Computed values

According to HISS, silicon at the molybdenum position (SiMo) in rhombohedral MoS₂ (substitution level 1/12) has a theoretical maximum gap around the Fermi energy of 0.273 eV, a theoretical occupied-unoccupied gap of 0.165 eV, a net spin magnetization integrated over the cell of 2 μ_B and a largest atomic spin magnetic moment of 0.502 μ_B.

At the LDA level, the (110) surface of TiTaCo2 (space group P4/mmm) (6.0 Å film) shows a density of states N(E) averaged over approximately E_F ± 0.2 eV of 1.022 states/eV per atom.

At the SevenNet-0 (machine-learned potential) level, In substituting for Ge (site 1 of 6) in Ge3Si (space group R3m) (1 in 24) shows a substitutional energy of 0.5 eV.

According to GGA-PBEsol, intermetallic Cr₈Co (space group No. 139) has a magnetization M of 0.2 μB/atom.

At the HSE level, ordered SrS₀.₂Se₀.₈(100) surface (space group No. 139) (6.5 Å slab) shows a valence band maximum below the vacuum level of 4.2 eV.

At the LAK level, As1 Bi2 Hf4 P1 (space group No. 164) shows a density of states N(E) averaged over approximately E_F ± 0.4 eV of 0.267 states/eV per atom.

According to r²SCAN, Mo substituting for La in La2Cu2O5 (space group Pbam) (1 in 8) (remark: doubtful: the result may have an error that comes from the set-up or the analysis) has an average bond length at the dopant site (10 nearest neighbors) of 2.606 angstrom.

According to PET-OMAD-S (machine-learned potential), Al8 Ni7 Si1 (space group No. 227) (well-separated dopants) has a binding energy E_b of the defect pair (negative for attraction) of 0.290 eV.

At the HISS level, antimony at the arsenic position (SbAs) (site 3 of 5) in As5 Ga2 In4 P1 (space group No. 25) (substitution level 1/10) shows a theoretical maximum gap around the Fermi energy of 0.988 eV and a theoretical occupied-unoccupied gap of 0.988 eV.

According to r²SCAN, a neutral vacancy on the silver sublattice (VAg) (site 4 of 4) in intermetallic Ag₄Al₃ (space group No. 160) (periodic cell with 28 atoms) has a density of states N(E) averaged over approximately E_F ± 0.4 eV of 0.276 states/eV per atom.

At the SOGGA level, chlorine at the selenium position (ClSe) (next to 3 Cu and 1 Si) in Cu2 Se3 Si1 (space group No. 44) (substitution level 1/15) shows a density of states N(E) averaged over approximately E_F ± 0.4 eV of 0.121 states/eV per atom.

At the SCAN+rVV10 level, a neutral hydrogen self-interstitial (Hᵢ) in Br2 H1 Y1 (space group No. 160) (periodic cell with 28 atoms) shows a net spin magnetization integrated over the cell of 1 μ_B and a largest atomic spin magnetic moment of 0.129 μ_B.